First-principles data

An O atom (of a hydroxyl; neighbours Zn at 1.98 Å (which has 4 O), In at 2.20 Å (6 O), In at 2.46 Å (6 O); H at 0.980 Å; 0.98 Å from the defect) at interstitial H (charge +1; as a hydroxyl; nearest metals Zn at 2.4 Å, In at 2.7 Å, In at 2.9 Å, Zn at 2.9 Å and In at 2.9 Å) in amorphous InGaZnO4 was studied in HSE06 ΔSCF on r2SCAN geometries (remark: a learned potential made the glass; includes a lasting rearrangement of the glass; without the cell's charged background, about 0.2 eV higher per unit of positive charge), where its core-level O 1s binding-energy shift (relative to its element's mean in the defect-free film) equals 1.44 eV. Within HSE06-D3(BJ)//r2SCAN+rVV10, the reaction Si2H6(g) → SiH3* + SiH3* (dissociative adsorption; the two halves go to facing atoms of two dimer rows) at whichever two nearby dimer atoms give the lowest path (bare Si and bare Si) on clean Si(001)-(2×1) under −1.5% biaxial strain (lateral cell area of 2.29 nm²) (remark: not checked against measurements) is found to have an adsorption energy before reaction (negative if bound) of -0.84 eV and a reaction energy (from the separated reactants to the product, at the best site found) of -2.72 eV. Within HSE06 on r2SCAN geometries, As on Al's site at the prismatic stacking fault on (11-20) in AlN (P63mc) (with a shift of 1/2[1-101], charge 0) (remark: not checked against measurements) is found to have a segregation energy (on the site nearest the fault plane, negative if bound) of -0.916 eV. Within rev-vdW-DF2//r2SCAN+rVV10, the reaction HfCp(OMe)3 → C8H13HfO3* + H* (by C-H scission, with the H going to the surface's N; HfCp(OMe)3 = (cyclopentadienyl)trimethoxohafnium) on clean TiN(100) surface (slab cell with a surface area of 1.16 nm²) (remark: r2SCAN+rVV10 missed its lab check on barriers; crowded by its periodic images) is found to have an activation barrier (from the adsorbed state) of 1.16 eV and a transition-state energy (relative to the separated reactants) of -1.71 eV.